Computed values

Lu2C3N6 (R32) by HSE06 hybrid DFT → calculated band-gap energy 4.95 eV
MoSiGe (P3₂12, trigonal), (0001) biaxial strain, ε = +0.75% by r²SCAN+D3(BJ)-ATM (remark: doubtful: the gap is so narrow that the bands may be crossed or inverted) → calculated band-gap energy 0.12 eV